Q: What does PBEsol give for the band of the symmetric N-H stretch of weakly hydrogen-bonded NH2 bonded to Si (one mode per cell) at the reacting site after the step Ru(chd)(CO)3 → Ru(chd)(CO)2* + CO (chd = 1,3-cyclohexadiene) on β-Si3N4(0001) with 6.0 NH2 and 6.0 NH per nm² (1.5 nm² cell) (remark: not checked against measurements; the product may have lower forms)?
A: The absolute IR intensity A per cell (E-field perpendicular to the surface) is 0.1 km/mol.

Task: estimate the r²SCAN result for a defect pair of an Al-on-Ga substitution and an O vacancy defect in beta-Ga₂O₃ (Ga site with 6 O neighbours at a mean 2.00 Å and O site with 4 Ga neighbours at a mean 2.01 Å, magnetic moment 0 μ_B at q = +2 and 1 μ_B at q = +1, metastable configuration at q = +1) (remark: one charge is never the lowest (negative U); it has rearranged away from the named sites; the pair isn't bound at some charges; such values missed their lab check).
Answer: energy released on relaxing charge state +2 from the equilibrium geometry of charge state +1 to its own 0.87 eV, mean number of phonons emitted (Huang–Rhys factor) on relaxing in charge state +2 from the charge +1 geometry 25, 1D effective phonon energy ħΩ, charge +2, +2/+1 CCD 27 meV and 1D effective phonon energy ħΩ, charge +1, +2/+1 CCD 18 meV

Q: What does HISS give for interstitial H near the interface of Al2O3 on cation-terminated In0.5Ga0.5As(001) (0.6 Å into the amorphous Al2O3 from interface 1, the upper cation-terminated (001) face of In0.5Ga0.5As against Al2O3, bonded to 1 O at charge +1, bonded to 1 O at charge -1) (remark: one site in one model; one charge is only metastable; the H stays a proton, with its electrons on the stack's own atoms; not converged with the cell's size; the same calculation in HSE06 missed its lab check)?
A: The energy of the +1/0 transition level relative to the valence-band edge of In₀.₅Ga₀.₅As is 1.95 eV.

Q: What does LAK on r2SCAN geometries give for an O atom (bonded to 3 Zn; to 4 Zn without the defect; 3.74 Å from the defect) at an O vacancy holding one H (charge +1; as H on metal; the missing O was bonded to 2 Ga and 2 Zn; nearest metals Ga at 1.8 Å, Ga at 2.1 Å, Zn at 2.4 Å, Zn at 2.4 Å and Zn at 3.5 Å) in amorphous Ga-Zn oxide (Ga:Zn = 1:1) (remark: such values missed their lab check; a learned potential made the glass; the sign means little, as η is near 1)?
A: The C_Q (e²qQ/h) of ¹⁷O is 4.11 MHz.

Q: What does RPBE on rescaled PBEsol geometries give for a substrate-free layer, 2.38 nm thick, parallel to the (0001) plane of Co (space group No. 194) (12 atomic layers thick, [11̄00] transport direction, T = 300 K) (remark: not checked against measurements)?
A: The ballistic conductance normalised to width is 33.2 G₀/nm, the Sharvin conductance per unit cross section GSh/A is 1.06 ×10¹⁵ S/m², the area-normalized ballistic conductance relative to bulk is 1.02, the ratio of electrical conductivity to that of the bulk for a common constant relaxation time is 1.03 and the majority-spin ballistic conductance fraction G_maj/(G_maj + G_min) is 44 %.

Q: What does r2SCAN+rVV10 give for a surface O atom (bonded to H and Zn, and to In of the adsorbate; donating an H bond to O; level with the adsorbate-free surface's top heavy atom) beside the adsorbed product of the step O-H* + InMe3 → O-InMe2* + CH4 on hydroxylated wurtzite ZnO(10-10), with 3.0 terminal OH, 3.0 bridging OH and 3.0 H2O per nm² (coverage 0.75 per nm²) (remark: the product may have lower forms)?
A: The oxygen–hydrogen bond length is 0.98 Å, the oxygen–zinc bond length is 1.94 Å, the r(O_surf–In_ads) is 2.14 Å and the H···O hydrogen-bond length (as donor) is 1.81 Å.

Task: estimate the r2SCAN+rVV10//rev-vdW-DF2 result for SiH3 adsorbed on Si-terminated tetragonal WSi2(112) precovered with 16.9 F per nm² (1.24 nm² cell) (remark: the same calculation in rev-vdW-DF2 missed its lab check on clean surfaces; the surface itself rearranges; the layer rearranges into a higher form than its reference, and a lower one may exist; the layer has a lower arrangement that the search missed; may include a further rebuilding of the surface).
Answer: E_f (vs. SiH₄(g), H₂(g)) 0.26 eV

Task: estimate the PBEsol result for Mg-substituted rocksalt BaO (1 Mg_Ba per 16-f.u. cell) (fully relaxed, R3m, pseudocubic setting, a ≤ b ≤ c) (remark: not checked against measurements; includes local shifts around the defects).
Answer: average polar shift of Ba in the a direction 0.064 Å, average polar displacement of Ba along b 0.064 Å and average Ba polar off-centering along c 0.064 Å

Task: estimate the ωB97X-D3(BJ) result for the reactant complex of the gas-phase protolysis Ru(Me-amd)2(CO)2 + CH3CH(CH3)OH → Ru(CH3CH(CH3)O)(Me-amd)(CO)2 + HMe-amd (singlet; HMe-amd: N,N'-dimethylacetamidine, Me-amd: N,N'-dimethylacetamidinate).
Answer: S − ΣS(free reactants) at 298 K, 1 bar -186.8 J/(mol K) and Hirshfeld charge of the first reactant fragment 0.03 e

Task: estimate the r2SCAN on HSE06 geometries result for a Hg-on-Si substitution in 4H-SiC (4H polytype, charge +1, spin 3/2, on the hexagonal site of Si, about C3v symmetry, nucleus: C with 3 Si at 1.86 Å and 1 Hg at 2.19 Å, with the most spin, mean of 4 alike) (remark: in a test radical the isotropic part was over 25% off the all-electron value).
Answer: ¹³C Fermi contact term a 20.4 MHz and dipolar ¹³C hyperfine coupling constant T (A∥ = a_iso + 2T) 12.3 MHz

Q: What does binary-encounter-Bethe (BEB) theory on G0W0 levels//ωB97X-D3(BJ) give for gaseous BH(OEt) (name: ethoxohydridoboron) (remark: this method missed its lab check)?
A: The peak value of the total electron ionisation cross-section Q_ion is 9.67 Å².

Task: estimate the r²SCAN result for an In atom (bonded to 6 O at 2.05 to 2.49 Å) in In-Ga-O in the amorphous phase (In:Ga at. ratio 1:2) (sample 6, generated by quenching, no defect introduced) (remark: such values missed their lab check, which had only other elements; a learned potential made the glass).
Answer: quadrupole coupling constant C_Q of ¹¹⁵In -153 MHz and EFG tensor asymmetry 0.76

Q: What does r2SCAN on HSE06 geometries give for a defect pair of substitutional N and substitutional O in C (space group No. 227) (net charge 0, electron spin 1/2, roughly Cs local symmetry)?
A: The sum of C atomic spin populations is 0.90 electrons, the sum of N atomic spin populations is 0.01 electrons and the sum of O atomic spin populations is 0.10 electrons.

Q: What does r2SCAN-D4//ωB97X-D3(BJ) give for the association complex formed by WCl₅ and Al(C₂H₅)₃ in the gas phase before they exchange ligands to yield W(C₂H₅)Cl₄ and Al(C₂H₅)₂Cl (doublet state) (remark: not checked against measurements; strong spin-orbit coupling is left out)?
A: The relative enthalpy at 298 K (vs. separated reactants) is -41.7 kJ mol⁻¹.

Q: What does HSE06 give for Tm-doped polar orthorhombic ZrO₂ (Pca2₁) with Tm on 6.25% of cation sites and charge-compensating vacancies on 1.56% of O sites (zero stress, one Zr₃₀Tm₂O₆₃ special quasirandom structure (SQS)) (remark: not checked against measurements)?
A: The direction-averaged optical permittivity is 4.61.

Q: What does rev-vdW-DF2 give for the band of the Ru-C stretch of CH bonded to two C and Ru (mixed with the antisymmetric Ru-C stretch of C bonded to two C and three Ru; one mode per cell) at the reacting site after the step RuCp2 → C10H9Ru* + H* (RuCp2 dissociates at a C-H bond of a ring) on Ru(0001) covered by a quarter monolayer of hcp-hollow O in a (2×2) structure (simulation cell of 1.0 nm²) (remark: the product may have lower forms)?
A: The average length of the stretching bonds is 2.192 Å.

Q: What does HSE06//r2SCAN+rVV10 give for the reaction O(surface) + 2 HCl(g) → 2 Cl(surface) + H2O(g) on Al₂O₃ (amorphous, initially bare) after 2-for-1 substitution of Cl for O at 7.2 O sites per square nanometer (cell area 1.11 nm²) (remark: not checked against measurements; a rebuilt layer, which a real surface needn't reach; one patch of a glass that a learned potential made)?
A: The mean differential reaction energy over the coverage step from 5.4 per nm² to this coverage is 0.11 eV.

Task: estimate the PBEsol ΔSCF on r2SCAN+rVV10 geometries result for a C atom (in a molecule with no bond to the surface; bonded to H and 2 C; one of 5 alike) of intact adsorbed aniline on TMS-functionalized α-cristobalite SiO₂(101) with 2.4 O-TMS and 2.4 OH per nm² (areal coverage of 0.61 per square nanometer) (remark: not checked against measurements; one of several forms of this termination).
Answer: C 1s core-level shift (CLS) vs. C bonded to H and 2 C in gas-phase aniline, averaged over 5 such atoms -0.84 eV

Task: estimate the r2SCAN on HSE06 geometries result for a defect pair of a W-on-Hf substitution and an interstitial H atom in monoclinic HfO₂ (charge 0, spin 1/2, about C1 symmetry, nucleus: Hf with 7 O at 2.04 to 2.26 Å, 3.34 Å from the atom with the most spin).
Answer: spin-up minus spin-down electron count in the atom's Voronoi cell 0.007 electrons

Task: estimate the HSE06 result for a defect pair of substitutional B and substitutional Se in diamond cubic Si (lowest-energy structure taken separately for each charge).
Answer: charge-state transition level (0/+) referenced to the VBM 0.86 eV, pressure coefficient of the (+1/0) charge transition level with respect to the valence band edge -4 meV/GPa and rate of change with pressure of EC − ET for the (+1/0) level -13 meV/GPa

Q: What does RPBE//r2SCAN+rVV10 give for the reaction CH3* + H* → CH4(g) (recombinative desorption) at two neighbouring top atoms (Ge-CH3 and Sn-H) on otherwise H-covered Ge(111) (1.25 nm² cell) (remark: not checked against measurements)?
A: The ΔE_rxn (separated products) is 0.13 eV, the energy of reaction to the adsorbed products (desorption not included) is 0.21 eV and the ΔE_des of the gaseous product is -0.07 eV.

Task: estimate the r2SCAN-D4//ωB97X-D3(BJ) result for the exit-channel complex of the gas-phase ReF₆ + TiCl₄ → ReClF₅ + TiCl₃F ligand exchange (doublet state) (remark: not checked against measurements; strong spin-orbit coupling is left out).
Answer: relative enthalpy at 298 K (vs. separated reactants) -26.7 kJ mol⁻¹

Q: What does ωB97M-V/SMD//B3LYP-D4 give for the aqueous cleavage of the Si-Ge bond of SiH(OH)2-GeH3 (a cluster model of SiGe) by water (helped by NH3) (3 further explicit waters, etchant at 1 mol/L, associative path) (remark: this method missed its lab check; the change with temperature is unreliable; ωB97M-V's barriers for Ge and SiGe are far above those from measured etch rates)?
A: The activation free energy at 80 °C (largest rise from the reactants or any earlier minimum) is 64.4 kJ mol⁻¹ and the log10 of the Eyring rate constant per bond (s⁻¹) at 80 °C and 1 M etchant is 3.3.

Task: estimate the r²SCAN result for an O atom (bonded to 1 In, 1 Ga and 2 Zn; 3.17 Å from the defect) at an O vacancy with one H 2.3 Å away (charge -1; as H on metal; the missing O was bonded to 2 In and 1 Zn; the metals nearest to the vacant site are In at 1.6 Å, In at 1.8 Å, Zn at 2.3 Å, Zn at 2.8 Å and Zn at 3.3 Å) in amorphous In-Ga-Zn-O (In:Ga:Zn = 2:1:2) (remark: such values missed their lab check; a learned potential made the glass; metals trap two of the electrons, and in HSE06 such forms are almost never as stable as charge +1).
Answer: C_Q (e²qQ/h) of ¹⁷O 1.57 MHz and EFG tensor asymmetry 0.54